Task: estimate the r²SCAN+rVV10 with HSE06 band edges result for a substitutional As impurity at the Se site in La₄N₂Se₃ (C2/c) (8f site, fractional coordinates 0.12, 0.13, 0.54).
Answer: number of unpaired electrons in the +1 charge state 0.00, number of unpaired electrons in the 0 charge state 1 and number of unpaired electrons in the -1 charge state 0.00

Task: estimate the r²SCAN with HSE06 band edges result for O on As's site in PtSi3As2 (P1) (site 1a at 0.94 0.56 0.59).
Answer: number of unpaired electrons in the +1 charge state 0.00, number of unpaired electrons in the 0 charge state 1 and number of unpaired electrons in the -1 charge state 0.00

Q: What does r²SCAN with HSE06 band edges give for a native H interstitial in AlLiK₂H₆ (R3̄m)?
A: The number of unpaired electrons in the +1 charge state is 0.00, the number of unpaired electrons in the 0 charge state is 1 and the number of unpaired electrons in the -1 charge state is 0.00.

Task: estimate the r²SCAN with HSE06 band edges result for S on the Zn site in BeZn₃S₄ (I4̄2m) (crystallographic site 4d, (x, y, z) = (0, 0.5, 0.25)).
Answer: number of unpaired electrons in the +2 charge state 0.00, number of unpaired electrons in the +1 charge state 1, number of unpaired electrons in the 0 charge state 0.00, number of unpaired electrons in the -1 charge state 1 and number of unpaired electrons in the -2 charge state 0.00

Q: What does r²SCAN with HSE06 band edges give for a Cu interstitial in alpha-Al₂O₃?
A: The number of unpaired electrons in the +3 charge state is 2, the number of unpaired electrons in the +2 charge state is 1, the number of unpaired electrons in the +1 charge state is 0.00, the number of unpaired electrons in the 0 charge state is 1 and the number of unpaired electrons in the -1 charge state is 0.00.

Task: estimate the r²SCAN with HSE06 band edges result for a substitutional N impurity at the O site in CaSr₃O₄ (Cmmm) (Wyckoff position 4h (0.26, 0, 0.5)).
Answer: number of unpaired electrons in the +1 charge state 2, number of unpaired electrons in the 0 charge state 1 and number of unpaired electrons in the -1 charge state 0.00

Task: estimate the r²SCAN+rVV10 with HSE06 band edges result for a substitutional vanadium impurity at the Hg site in BeHg₄Se₅ (I4̄) (remark: further charges may be stable).
Answer: number of unpaired electrons in the +1 charge state 2

Q: What does r²SCAN+rVV10 with HSE06 band edges give for a substitutional Ni impurity at the Hg site in cinnabar (HgS) (P3₂21)?
A: The number of unpaired electrons in the +3 charge state is 1, the number of unpaired electrons in the +2 charge state is 0.00, the number of unpaired electrons in the +1 charge state is 1, the number of unpaired electrons in the 0 charge state is 2 and the number of unpaired electrons in the -1 charge state is 1.